Computed values

The initial uptake of MoCl5 after the inhibitor butanethiol (100 Pa; a layer with a one-molecule gap in each cell wherever it stays) on OH-terminated Cu₂O(100) (5.6 bridging groups per nm², a model for native Cu oxide) relative to OH-terminated amorphous SiO₂ (4.1 groups per nm²) (at 10 Pa precursor) was studied in transition-state theory on rev-vdW-DF2//r2SCAN+rVV10 (no better than guessing on published processes) (remark: this method missed its lab check on sticking probabilities; first steps on ideal surfaces, not a film's selectivity; one patch of a glass that a learned potential made; the slab has a lower form; this approach missed its lab check on selectivity; uptake on SiO2 may be too low; uptake on oxidised Cu may be too low), where its log10 of the uptake rate ratio, surface-oxidized Cu versus SiO₂, 250 °C equals -4.0, its log10 of the uptake rate ratio, surface-oxidized Cu versus SiO₂, 400 °C equals -3.2 and its log10 of the uptake rate ratio, surface-oxidized Cu versus SiO₂, 550 °C equals -2.7.